{"formula": "m-HfO2", "case": "nitrogen-hydrogen pair (N_{i}–H_{i}), total magnetic moment 1 μB for q = +1 and 0 μB for q = 0, metastable configuration at q = +1", "xc": "DD-r2SCAN + one-dimensional multiphonon theory with HSE06 coupling", "remark": "one charge is never the lowest (negative U); the host also self-traps holes; from an extrapolated curve; such values missed their lab check badly, and real capture can be far faster", "direct multiphonon capture cross-section at 300 K (hole capture at charge 0) [cm²]": 1.5e-15}